two-atom system of uncharged H and Pt in free space, most stable electronic state found, E = 0 for the dissociated atoms by scalar-relativistic ωB97M-V (remark: not checked against measurements) → energy relative to the separated atoms at R = 0.07 Å 8431.7 eV, energy relative to the separated atoms at R = 0.1 Å 4796.1 eV, energy relative to the separated atoms at R = 0.125 Å 3276.2 eV, energy relative to the separated atoms at R = 0.15 Å 2338.1 eV, energy relative to the separated atoms at R = 0.2 Å 1295.6 eV, energy relative to the separated atoms at R = 0.25 Å 789.3 eV
two-atom system of uncharged Cr and As in free space, most stable electronic state found, E = 0 for the dissociated atoms by scalar-relativistic r2SCAN (remark: not checked against measurements) → energy relative to the separated atoms at R = 2 Å -1.418 eV, energy relative to the separated atoms at R = 2.2 Å -1.974 eV
two-atom system of uncharged Na and In in free space, most stable electronic state found, E = 0 for the dissociated atoms by scalar-relativistic CCSD(T) (remark: not checked against measurements) → energy relative to the separated atoms at R = 1.8 Å 4.509 eV, energy relative to the separated atoms at R = 2 Å 2.280 eV, energy relative to the separated atoms at R = 2.2 Å 0.961 eV, energy relative to the separated atoms at R = 2.4 Å 0.216 eV, energy relative to the separated atoms at R = 2.6 Å -0.313 eV
two-atom system of uncharged C and Ga in free space, most stable electronic state found, E = 0 for the dissociated atoms by scalar-relativistic LDA (remark: not checked against measurements) → energy relative to the separated atoms at R = 1.5 Å -1.381 eV, energy relative to the separated atoms at R = 1.6 Å -2.633 eV
two-atom system of uncharged Ne and Xe in free space, most stable electronic state found, E = 0 for the dissociated atoms by scalar-relativistic r2SCAN (remark: this method missed its lab check on noble gases' repulsion below 80 eV) → energy relative to the separated atoms at R = 3 Å 0.072 eV, energy relative to the separated atoms at R = 3.25 Å 0.017 eV
two-atom system of uncharged Be and Ge in free space, most stable electronic state found, E = 0 for the dissociated atoms by scalar-relativistic Hartree-Fock (remark: not checked against measurements) → energy relative to the separated atoms at R = 0.35 Å 738.6 eV, energy relative to the separated atoms at R = 0.4 Å 540.3 eV, energy relative to the separated atoms at R = 0.45 Å 402.7 eV, energy relative to the separated atoms at R = 0.5 Å 301.2 eV, energy relative to the separated atoms at R = 0.6 Å 170.9 eV, energy relative to the separated atoms at R = 0.7 Å 101.7 eV
two-atom system of uncharged Fe and Pb in free space, most stable electronic state found, E = 0 for the dissociated atoms by scalar-relativistic CCSD(T) (remark: not checked against measurements; lacks spin-orbit coupling, which matters here) → energy relative to the separated atoms at R = 1.1 Å 125.8 eV, energy relative to the separated atoms at R = 1.2 Å 82.92 eV, energy relative to the separated atoms at R = 1.8 Å 5.526 eV, energy relative to the separated atoms at R = 2 Å 1.249 eV, energy relative to the separated atoms at R = 2.2 Å -0.476 eV, energy relative to the separated atoms at R = 2.4 Å -1.061 eV
an isolated pair of neutral Sr and Tc atoms, lowest electronic state found, relative to the separate atoms by scalar-relativistic r2SCAN (remark: not checked against measurements) → energy relative to the separated atoms at R = 0.3 Å 9962.0 eV, energy relative to the separated atoms at R = 0.35 Å 6704.4 eV, energy relative to the separated atoms at R = 0.4 Å 4760.2 eV, energy relative to the separated atoms at R = 0.45 Å 3381.2 eV, energy relative to the separated atoms at R = 0.5 Å 2415.1 eV, energy relative to the separated atoms at R = 0.6 Å 1336.2 eV
two-atom system of uncharged Li and Mo in free space, most stable electronic state found, E = 0 for the dissociated atoms by scalar-relativistic ωB97M-V (remark: not checked against measurements) → energy relative to the separated atoms at R = 0.1 Å 8638.3 eV, energy relative to the separated atoms at R = 0.125 Å 5963.3 eV, energy relative to the separated atoms at R = 0.15 Å 4313.8 eV, energy relative to the separated atoms at R = 0.2 Å 2514.9 eV, energy relative to the separated atoms at R = 0.25 Å 1632.4 eV, energy relative to the separated atoms at R = 0.3 Å 1124.4 eV
two-atom system of uncharged Cl and As in free space, most stable electronic state found, E = 0 for the dissociated atoms by scalar-relativistic ωB97M-V (remark: not checked against measurements) → energy relative to the separated atoms at R = 1.8 Å -1.485 eV, energy relative to the separated atoms at R = 2 Å -2.992 eV
an isolated pair of neutral Br and Nb atoms, lowest electronic state found, relative to the separate atoms by scalar-relativistic LDA (remark: not checked against measurements) → energy relative to the separated atoms at R = 2.2 Å -4.402 eV
two-atom system of uncharged Cr and Ba in free space, most stable electronic state found, E = 0 for the dissociated atoms by scalar-relativistic LDA (remark: not checked against measurements) → energy relative to the separated atoms at R = 0.3 Å 8293.6 eV, energy relative to the separated atoms at R = 0.35 Å 5601.3 eV, energy relative to the separated atoms at R = 0.4 Å 3942.0 eV, energy relative to the separated atoms at R = 0.45 Å 2829.0 eV, energy relative to the separated atoms at R = 0.5 Å 2029.1 eV, energy relative to the separated atoms at R = 0.6 Å 1090.2 eV
an isolated pair of neutral Fe and Br atoms, lowest electronic state found, relative to the separate atoms by scalar-relativistic LDA (remark: not checked against measurements) → energy relative to the separated atoms at R = 1.2 Å 38.27 eV, energy relative to the separated atoms at R = 1.3 Å 22.53 eV, energy relative to the separated atoms at R = 1.4 Å 12.46 eV, energy relative to the separated atoms at R = 1.5 Å 5.953 eV, energy relative to the separated atoms at R = 1.6 Å 1.772 eV, energy relative to the separated atoms at R = 1.8 Å -2.487 eV
an isolated pair of neutral Xe and Os atoms, lowest electronic state found, relative to the separate atoms by scalar-relativistic CCSD(T) (remark: not checked against measurements; lacks spin-orbit coupling, which matters here; less sure, as one determinant describes the pair poorly) → energy relative to the separated atoms at R = 2.2 Å 2.504 eV
two-atom system of uncharged F and I in free space, most stable electronic state found, E = 0 for the dissociated atoms by scalar-relativistic Hartree-Fock (remark: not checked against measurements) → energy relative to the separated atoms at R = 1.8 Å -0.798 eV
two-atom system of uncharged Li and Rh in free space, most stable electronic state found, E = 0 for the dissociated atoms by scalar-relativistic CCSD(T) (remark: not checked against measurements) → energy relative to the separated atoms at R = 0.8 Å 59.10 eV, energy relative to the separated atoms at R = 0.9 Å 35.39 eV, energy relative to the separated atoms at R = 1 Å 20.98 eV, energy relative to the separated atoms at R = 1.1 Å 12.33 eV, energy relative to the separated atoms at R = 1.2 Å 7.202 eV, energy relative to the separated atoms at R = 1.3 Å 4.175 eV